Simulation summary

Task: estimate the r²SCAN on r²SCAN+rVV10 geometries result for a freestanding (100)-oriented tetragonal HfO2 (P42/nmc) thin film with a thickness of 8 cation layers (indexed with a = 3.6 Å, b = 3.6 Å, c = 5.2 Å, coverage of 3 NH3 per 37 Å² on each surface) (remark: not checked against measurements; some molecules are loosely bound and turn easily; sensitive to the arrangement of H).
Answer: unsigned vacuum potential jump ΔV_vac between opposite faces 0.06 eV

Q: What does r²SCAN on r²SCAN+rVV10 geometries give for a freestanding (101)-oriented tetragonal ZrO2 (P42/nmc) thin film with a thickness of 5 cation layers (indexed with a = 3.6 Å, b = 3.6 Å, c = 5.2 Å, coverage of 1 H2O per 45 Å² on each surface) (remark: not checked against measurements; sensitive to the arrangement of H)?
A: The unsigned vacuum potential jump ΔV_vac between opposite faces is 0.00 eV.

Q: What does LDA on r²SCAN+rVV10 geometries give for a free-standing (-111) slab of monoclinic (P21/c) Hf0.5Zr0.5O2 with 5 cation layers (Hf/Zr alternating plane by plane, after adsorption of 3 H2O per side per 44 Å² cell) (remark: not checked against measurements; sensitive to the arrangement of H)?
A: The unsigned vacuum potential jump ΔV_vac between opposite faces is 0.01 eV.